First-principles data

[r2SCAN] AgAuSe [C2/m]: crystallographic density D_x = 9.22 g/cm3, decomposition energy (negative if stable) = 7 meV per atom, energy of cohesion = 3.07 eV/atom, N(E_F) = 0.06 per eV per atom
[Boltzmann equation in r²SCAN] MgHgSi2P4 [I-4]: coherence fraction κ_C/(κ_P + κ_C) at 300 K from r2SCAN BTE calculations = 1.65 %, ratio of κ_L in the most conductive direction to that in the least conductive at 300 K (Boltzmann transport, r²SCAN) = 1.01, smallest principal value of the lattice thermal conductivity tensor at 300 K from the Boltzmann transport equation with r²SCAN = 7.21 W/(m K), average relative linewidth ⟨Γ/ω⟩ at 300 K from the r2SCAN phonon Boltzmann equation = 1.20 %, average κ_L at 300 K (BTE, r2SCAN) = 7.26 W/(m K), average lattice thermal conductivity at 300 K for a grain size of 20 nm (r2SCAN) = 2.16 W/(m K)